Computed values

Compound, Symmetry, System, Theory, Remark, Result
strontium orthostannate, Cmce, "substitutional bismuth impurity at the tin site (Bi_Sn), 1 of 4 replaced", DFT (PBEsol), -, cell spin magnetic moment 0.998 μB; highest spin moment of any atom 0.178 μB
AgCoRu₆, P4/mmm, "substitutional cadmium impurity at the silver site (Cd_Ag), 1 of 4 replaced", r2SCAN+SOC, -, substitutional energy -0.22 eV
InMo₃S₃, P6₃/m, "neutral molybdenum-on-indium antisite (Mo_In), periodic cell with 28 atoms", hybrid DFT (HSE06), -, computed widest DOS gap near the Fermi level EF 0.443 eV; computed HOMO-LUMO gap 0.443 eV; cell spin magnetic moment 5 μB; highest spin moment of any atom 3.053 μB
Ga₄NiCo₃Ir₄Fe₂Hf₂, Fmm2, -, BEEF-vdW, -, net magnetic moment μ 0.45 μB/atom
Al₂CuCo, Fm3̄m, "neutral missing cobalt atom (v_Co), periodic cell with 32 atoms", hybrid DFT (HSE06), -, average DOS within approximately ±0.4 eV of the Fermi level 0.350 states/eV per atom
Ta₂Hf₂Se₇Te, Pm, "substitutional bismuth impurity at the selenium site (Bi_Se) (site 5 of 7), 1 of 14 replaced", PET-MAD-S 1.6 (machine-learned potential), doubtful: it includes the strain energy of another functional's geometry, substitutional energy 2.55 eV
Cd₅S₄Se, R3̄m, "(112̄0) facet, 7.7 Å thick film", r2SCAN+D4, -, conduction band minimum below the vacuum level 4.73 eV
BiSrBaAt, R3m, "(112̄0) facet, 10.0 Å thick film", DFT (r2SCAN), -, conduction band minimum below the vacuum level 2.49 eV
AgLaSeTe, R3̄m, "(112̄0) facet, 7.1 Å thick film", hybrid DFT (HSE06), -, computed lowest direct bandgap 2.089 eV
Pd₂B, Pnnm, "(010) facet, 7.6 Å thick film", r2SCAN+SOC, -, work function Φ 4.51 eV
MgNiSn2, Cmmm, "(100) surface, 6.9 Å film", DFT (r2SCAN), -, γ_surf 0.85 J/m²
In₂PtY₆, P6̄2m, -, DFT (PBEsol), -, average DOS within approximately ±0.4 eV of the Fermi level 1.343 states/eV per atom
SnMg₂SiN₄, P2₁, "neutral missing magnesium atom (v_Mg) (site 2 of 2), periodic cell with 32 atoms", mBEEF, -, cell spin magnetic moment 2 μB; highest spin moment of any atom 0.526 μB
Ga₅In₃Sb₈, Pmm2, -, PBEsol+D3(BJ), -, computed HOMO-LUMO gap 0.000 eV
PtRh₂Mg₆, P3̄m1, "substitutional nickel impurity at the rhodium site (Ni_Rh), 1 of 8 replaced", MS-PBEl, doubtful: it includes the strain energy of another functional's geometry, substitutional energy 1.08 eV
Zn₂MgSrGe₂, P3̄m1, "(112̄0) facet, 8.6 Å thick film", DFT (PBEsol), -, γ_surf 0.72 J/m²